DFT results

formula	symmetry	functional	result
Ba2In3MgSn4	P-4m2	DFT (r2SCAN)	bare Drude plasma energy 4.48 eV; smallest eigenvalue of the unscreened plasma frequency tensor 1.03 eV; ħω of the lowest plasmon 10.88 eV; absorptance averaged over the solar spectrum in the opaque limit 41 %; visible light transmittance of a 10 nm film 17 %; width of the hyperbolic frequency range 0.43 eV
IrAg2Ga8	C2/m	DFT (r2SCAN)	bare Drude plasma energy 4.90 eV; smallest eigenvalue of the unscreened plasma frequency tensor 3.68 eV; ħω of the lowest plasmon 14.40 eV; quasi-static Q_LSPR (−ε1/ε2) at 633 nm 0.06; absorptance averaged over the solar spectrum in the opaque limit 33 %; visible light transmittance of a 10 nm film 12 %